Crystal, Symmetry, experiment, Functional, Remark, Formation energy per atom [eV per atom]
GaCo₉Sc₂, "P4/mmm, No. 123", -, HSE, -, -0.28
ZrO₂, "Pbcn, No. 60", "ZrO2 (monoclinic, P21/c): formation enthalpy -1100.6 kJ/mol (298 K)", RPA@r2SCAN, -, -3.65
Pb5Se5S, C2/m, -, MS-PBEl, doubtful: it includes the strain energy of another functional's geometry, -0.32
Nb2Cr3Mo4, P-3m1, -, TM, doubtful: it includes the strain energy of another functional's geometry, 0.08
SnW₃Se₈, "P6̄m2, No. 187", -, HSE06+D3(BJ), doubtful: it includes the strain energy of another functional's geometry, -0.40
Ni₄Fe₅Si₃, "Imm2, No. 44", -, SevenNet-0 (machine-learned potential), -, -0.33
Cu₉NiPt₂, "Cmmm, No. 65", -, MS-PBEl, doubtful: it includes the strain energy of another functional's geometry, -0.08
Zn₂Cd₂MgO₅, "Cc, No. 9", -, r²SCAN, -, -1.69
Cd₆Na₃Rb₃AsP₅, "P31m, No. 157", -, PET-OMat-S (machine-learned potential), -, -0.32
CuCoTi₆, "I4/mmm, No. 139", -, r²SCAN, -, -0.09
BiSb₃P₄S₄, "P1, No. 1", -, rVV10, -, -0.10
Al₃Ga₄N₄As₃, "Imm2, No. 44", -, GGA-PBEsol, -, -0.49
Pd3Cu2, R-3m, -, MACE-MPA-0 (machine-learned potential), -, -0.04
AgLi2PSe4, I-42m, -, HSE, -, -0.66
Sr2SI2, R-3m, -, PBEsol+D3(BJ), -, -2.19
In4Bi, P-3m1, -, MACE-MPA-0 (machine-learned potential), -, 0.02